{"formula": "ordered Hg0.6Cd0.4Se", "sg": "No. 166", "xc": "r2SCAN meta-GGA", "density ρ [g/cm3]": 8.609, "nearest-neighbor distance averaged over all atoms [Å]": 2.855, "unit-cell parameter a [Å]": 4.051, "unit-cell edge length c [Å]": 49.72, "average nearest-neighbor distance at the 6-coordinate Se site [Å]": 2.867}
{"formula": "Ca4NiSe5", "sg": "R-3m", "xc": "MACE-MPA-0 (machine-learned potential)", "volume per atom [A^3/atom]": 24.2}